DFT results

Calculations on orthorhombic BaSrSn4O6 [Amm2] with vdW-DF2 (remark: doubtful: the cell and its end members may not have kept one structure) yield an E_mix (ref. BaSn2O3 and SrSn2O3, both Cmcm) of -1.062 meV per atom.